Rb₂VCS (P-6m2, No. 187) was studied in PET-OMat-S (machine-learned potential) (remark: without LO-TO splitting), where its ω_max(Γ) equals 473 cm^-1.